{"formula": "hexagonal Y₇ThB₁₆", "sg": "#191", "case": "dilute Th impurity", "xc": "r2SCAN meta-GGA", "heat of solution of the dopant [eV]": 0.85, "heat of solution of the dopant at saturation [eV]": 0.85, "change of volume by one atom of the dopant [Å³]": 5.7, "binding energy of the dopant with a vacancy [eV]": 0.29}